Computed values

compound  system  functional  remark  result
gaseous SiFCl  name: chlorofluorosilylene  binary-encounter-Bethe (BEB) theory on G0W0 levels//ωB97X-D3(BJ)  not checked against measurements  electron-impact ionization rate constant (Maxwellian EEDF, Te = 2 eV) 1.5e-16 m³/s; electron-impact ionization rate constant (Maxwellian EEDF, Te = 3 eV) 1.3e-15 m³/s; electron-impact ionization rate constant (Maxwellian EEDF, Te = 5 eV) 9.3e-15 m³/s; electron-impact ionization rate constant (Maxwellian EEDF, Te = 10 eV) 5e-14 m³/s
gaseous SiMe3(NCO)  name: (isocyanato)trimethylsilane  binary-encounter-Bethe (BEB) theory on G0W0 levels//ωB97X-D3(BJ)  not checked against measurements  electron-impact ionization rate constant (Maxwellian EEDF, Te = 2 eV) 2.4e-16 m³/s; electron-impact ionization rate constant (Maxwellian EEDF, Te = 3 eV) 2.4e-15 m³/s; electron-impact ionization rate constant (Maxwellian EEDF, Te = 5 eV) 1.9e-14 m³/s; electron-impact ionization rate constant (Maxwellian EEDF, Te = 10 eV) 1.1e-13 m³/s
gaseous SbCl5  name: antimony pentachloride  binary-encounter-Bethe (BEB) theory on G0W0 levels//ωB97X-D3(BJ)  not checked against measurements  electron-impact ionization rate constant (Maxwellian EEDF, Te = 2 eV) 3.1e-16 m³/s; electron-impact ionization rate constant (Maxwellian EEDF, Te = 3 eV) 3.3e-15 m³/s; electron-impact ionization rate constant (Maxwellian EEDF, Te = 5 eV) 2.5e-14 m³/s; electron-impact ionization rate constant (Maxwellian EEDF, Te = 10 eV) 1.4e-13 m³/s
gaseous Cu(NH2)2  name: diamidocopper  binary-encounter-Bethe (BEB) theory on G0W0 levels//ωB97X-D3(BJ)  not checked against measurements  electron-impact ionization rate constant (Maxwellian EEDF, Te = 2 eV) 3.8e-16 m³/s; electron-impact ionization rate constant (Maxwellian EEDF, Te = 3 eV) 2.6e-15 m³/s; electron-impact ionization rate constant (Maxwellian EEDF, Te = 5 eV) 1.4e-14 m³/s; electron-impact ionization rate constant (Maxwellian EEDF, Te = 10 eV) 6.7e-14 m³/s
gaseous WCl5(NHtBu)  name: (tert-butylamido)pentachlorotungsten  binary-encounter-Bethe (BEB) theory on Hartree-Fock orbitals with an ωB97M-V threshold  not checked against measurements  electron-impact ionization rate constant (Maxwellian EEDF, Te = 2 eV) 4.3e-16 m³/s; electron-impact ionization rate constant (Maxwellian EEDF, Te = 3 eV) 4.3e-15 m³/s; electron-impact ionization rate constant (Maxwellian EEDF, Te = 5 eV) 3.4e-14 m³/s; electron-impact ionization rate constant (Maxwellian EEDF, Te = 10 eV) 2e-13 m³/s
gaseous TeMe(NEt2)  name: (diethylamido)(methyl)tellurium  binary-encounter-Bethe (BEB) theory on Hartree-Fock orbitals with an ωB97M-V threshold  not checked against measurements  electron-impact ionization rate constant (Maxwellian EEDF, Te = 2 eV) 1.1e-15 m³/s; electron-impact ionization rate constant (Maxwellian EEDF, Te = 3 eV) 6.6e-15 m³/s; electron-impact ionization rate constant (Maxwellian EEDF, Te = 5 eV) 3.5e-14 m³/s; electron-impact ionization rate constant (Maxwellian EEDF, Te = 10 eV) 1.6e-13 m³/s
gaseous NiCl2(NCMe)  name: (acetonitrile)dichloronickel  binary-encounter-Bethe (BEB) theory on G0W0 levels//ωB97X-D3(BJ)  not checked against measurements  electron-impact ionization rate constant (Maxwellian EEDF, Te = 2 eV) 3.7e-16 m³/s; electron-impact ionization rate constant (Maxwellian EEDF, Te = 3 eV) 3.2e-15 m³/s; electron-impact ionization rate constant (Maxwellian EEDF, Te = 5 eV) 2.1e-14 m³/s; electron-impact ionization rate constant (Maxwellian EEDF, Te = 10 eV) 1.1e-13 m³/s
gaseous V(SH)2  name: bis(sulfanyl)vanadium  binary-encounter-Bethe (BEB) theory on G0W0 levels//ωB97X-D3(BJ)  not checked against measurements  electron-impact ionization rate constant (Maxwellian EEDF, Te = 2 eV) 6.3e-16 m³/s; electron-impact ionization rate constant (Maxwellian EEDF, Te = 3 eV) 4.5e-15 m³/s; electron-impact ionization rate constant (Maxwellian EEDF, Te = 5 eV) 2.5e-14 m³/s; electron-impact ionization rate constant (Maxwellian EEDF, Te = 10 eV) 1.1e-13 m³/s
gaseous Zn(SMe)  name: (methanethiolato)zinc  binary-encounter-Bethe (BEB) theory on G0W0 levels//ωB97X-D3(BJ)  not checked against measurements  electron-impact ionization rate constant (Maxwellian EEDF, Te = 2 eV) 7.6e-16 m³/s; electron-impact ionization rate constant (Maxwellian EEDF, Te = 3 eV) 4.5e-15 m³/s; electron-impact ionization rate constant (Maxwellian EEDF, Te = 5 eV) 2.2e-14 m³/s; electron-impact ionization rate constant (Maxwellian EEDF, Te = 10 eV) 9.3e-14 m³/s
gaseous BCl(AsH3)  name: (arsine)chloroboron  binary-encounter-Bethe (BEB) theory on G0W0 levels//ωB97X-D3(BJ)  not checked against measurements  electron-impact ionization rate constant (Maxwellian EEDF, Te = 2 eV) 3.8e-16 m³/s; electron-impact ionization rate constant (Maxwellian EEDF, Te = 3 eV) 2.9e-15 m³/s; electron-impact ionization rate constant (Maxwellian EEDF, Te = 5 eV) 1.8e-14 m³/s; electron-impact ionization rate constant (Maxwellian EEDF, Te = 10 eV) 8.7e-14 m³/s
gaseous CoCl(CO)3  name: tricarbonylchlorocobalt  binary-encounter-Bethe (BEB) theory on G0W0 levels//ωB97X-D3(BJ)  not checked against measurements; a ground state's spin is unsure  electron-impact ionization rate constant (Maxwellian EEDF, Te = 2 eV) 3.6e-16 m³/s; electron-impact ionization rate constant (Maxwellian EEDF, Te = 3 eV) 2.7e-15 m³/s; electron-impact ionization rate constant (Maxwellian EEDF, Te = 5 eV) 1.7e-14 m³/s; electron-impact ionization rate constant (Maxwellian EEDF, Te = 10 eV) 8.9e-14 m³/s
gaseous YO  name: yttrium monoxide  binary-encounter-Bethe (BEB) theory on G0W0 levels//ωB97X-D3(BJ)  not checked against measurements  electron-impact ionization rate constant (Maxwellian EEDF, Te = 2 eV) 1.8e-15 m³/s; electron-impact ionization rate constant (Maxwellian EEDF, Te = 3 eV) 7.4e-15 m³/s; electron-impact ionization rate constant (Maxwellian EEDF, Te = 5 eV) 2.7e-14 m³/s; electron-impact ionization rate constant (Maxwellian EEDF, Te = 10 eV) 8.5e-14 m³/s
gaseous AsMe2(OiPr)  name: isopropoxydimethylarsine  binary-encounter-Bethe (BEB) theory on G0W0 levels//ωB97X-D3(BJ)  not checked against measurements  electron-impact ionization rate constant (Maxwellian EEDF, Te = 2 eV) 5.5e-16 m³/s; electron-impact ionization rate constant (Maxwellian EEDF, Te = 3 eV) 4.3e-15 m³/s; electron-impact ionization rate constant (Maxwellian EEDF, Te = 5 eV) 2.8e-14 m³/s; electron-impact ionization rate constant (Maxwellian EEDF, Te = 10 eV) 1.5e-13 m³/s
gaseous AlMe(NMe2)2  name: bis(dimethylamido)(methyl)aluminium  binary-encounter-Bethe (BEB) theory on G0W0 levels//ωB97X-D3(BJ)  not checked against measurements  electron-impact ionization rate constant (Maxwellian EEDF, Te = 2 eV) 8.3e-16 m³/s; electron-impact ionization rate constant (Maxwellian EEDF, Te = 3 eV) 5.7e-15 m³/s; electron-impact ionization rate constant (Maxwellian EEDF, Te = 5 eV) 3.4e-14 m³/s; electron-impact ionization rate constant (Maxwellian EEDF, Te = 10 eV) 1.7e-13 m³/s
gaseous Sn(nBu)Cl3  name: butyltrichlorotin  binary-encounter-Bethe (BEB) theory on G0W0 levels//ωB97X-D3(BJ)  not checked against measurements  electron-impact ionization rate constant (Maxwellian EEDF, Te = 2 eV) 4.1e-16 m³/s; electron-impact ionization rate constant (Maxwellian EEDF, Te = 3 eV) 4.2e-15 m³/s; electron-impact ionization rate constant (Maxwellian EEDF, Te = 5 eV) 3.1e-14 m³/s; electron-impact ionization rate constant (Maxwellian EEDF, Te = 10 eV) 1.7e-13 m³/s
gaseous IO  name: iodine monoxide  binary-encounter-Bethe (BEB) theory on G0W0 levels//ωB97X-D3(BJ)  not checked against measurements  electron-impact ionization rate constant (Maxwellian EEDF, Te = 2 eV) 1.9e-16 m³/s; electron-impact ionization rate constant (Maxwellian EEDF, Te = 3 eV) 1.5e-15 m³/s; electron-impact ionization rate constant (Maxwellian EEDF, Te = 5 eV) 9.7e-15 m³/s; electron-impact ionization rate constant (Maxwellian EEDF, Te = 10 eV) 4.8e-14 m³/s
gaseous Ni(EtCp)  name: (ethylcyclopentadienyl)nickel  binary-encounter-Bethe (BEB) theory on Hartree-Fock orbitals with an ωB97M-V threshold  not checked against measurements  electron-impact ionization rate constant (Maxwellian EEDF, Te = 2 eV) 1.2e-15 m³/s; electron-impact ionization rate constant (Maxwellian EEDF, Te = 3 eV) 6.1e-15 m³/s
gaseous CoCl(CO)2  name: dicarbonylchlorocobalt  binary-encounter-Bethe (BEB) theory on G0W0 levels//ωB97X-D3(BJ)  not checked against measurements  electron-impact ionization rate constant (Maxwellian EEDF, Te = 2 eV) 3.3e-16 m³/s; electron-impact ionization rate constant (Maxwellian EEDF, Te = 3 eV) 2.5e-15 m³/s; electron-impact ionization rate constant (Maxwellian EEDF, Te = 5 eV) 1.5e-14 m³/s; electron-impact ionization rate constant (Maxwellian EEDF, Te = 10 eV) 7.9e-14 m³/s
gaseous Y(OH)3  name: trihydroxoyttrium  binary-encounter-Bethe (BEB) theory on G0W0 levels//ωB97X-D3(BJ)  not checked against measurements  electron-impact ionization rate constant (Maxwellian EEDF, Te = 2 eV) 2.6e-16 m³/s; electron-impact ionization rate constant (Maxwellian EEDF, Te = 3 eV) 2.3e-15 m³/s; electron-impact ionization rate constant (Maxwellian EEDF, Te = 5 eV) 1.5e-14 m³/s; electron-impact ionization rate constant (Maxwellian EEDF, Te = 10 eV) 7.4e-14 m³/s
gaseous Ta(OH)4  name: tetrahydroxotantalum  binary-encounter-Bethe (BEB) theory on G0W0 levels//ωB97X-D3(BJ)  not checked against measurements  electron-impact ionization rate constant (Maxwellian EEDF, Te = 2 eV) 6.4e-16 m³/s; electron-impact ionization rate constant (Maxwellian EEDF, Te = 3 eV) 3.6e-15 m³/s; electron-impact ionization rate constant (Maxwellian EEDF, Te = 5 eV) 2e-14 m³/s; electron-impact ionization rate constant (Maxwellian EEDF, Te = 10 eV) 9.3e-14 m³/s
gaseous NiI(NH2)  name: amidoiodonickel  binary-encounter-Bethe (BEB) theory on G0W0 levels//ωB97X-D3(BJ)  not checked against measurements  electron-impact ionization rate constant (Maxwellian EEDF, Te = 2 eV) 6.1e-16 m³/s; electron-impact ionization rate constant (Maxwellian EEDF, Te = 3 eV) 4.1e-15 m³/s; electron-impact ionization rate constant (Maxwellian EEDF, Te = 5 eV) 2.2e-14 m³/s; electron-impact ionization rate constant (Maxwellian EEDF, Te = 10 eV) 9.6e-14 m³/s
gaseous FeCp(SiH3)(CO)  name: carbonyl(cyclopentadienyl)(silyl)iron  binary-encounter-Bethe (BEB) theory on Hartree-Fock orbitals with an ωB97M-V threshold  not checked against measurements  electron-impact ionization rate constant (Maxwellian EEDF, Te = 2 eV) 7e-16 m³/s; electron-impact ionization rate constant (Maxwellian EEDF, Te = 3 eV) 4.7e-15 m³/s
gaseous PbH4  name: lead tetrahydride  binary-encounter-Bethe (BEB) theory on G0W0 levels//ωB97X-D3(BJ)  not checked against measurements; too low, as an outer core shell is left out  electron-impact ionization rate constant (Maxwellian EEDF, Te = 2 eV) 1.8e-16 m³/s; electron-impact ionization rate constant (Maxwellian EEDF, Te = 3 eV) 1.6e-15 m³/s; electron-impact ionization rate constant (Maxwellian EEDF, Te = 5 eV) 1.1e-14 m³/s; electron-impact ionization rate constant (Maxwellian EEDF, Te = 10 eV) 5.2e-14 m³/s
gaseous AsH(OH)  name: hydrido(hydroxo)arsenic  binary-encounter-Bethe (BEB) theory on G0W0 levels//ωB97X-D3(BJ)  not checked against measurements  electron-impact ionization rate constant (Maxwellian EEDF, Te = 2 eV) 2.9e-16 m³/s; electron-impact ionization rate constant (Maxwellian EEDF, Te = 3 eV) 1.9e-15 m³/s; electron-impact ionization rate constant (Maxwellian EEDF, Te = 5 eV) 1.1e-14 m³/s; electron-impact ionization rate constant (Maxwellian EEDF, Te = 10 eV) 4.9e-14 m³/s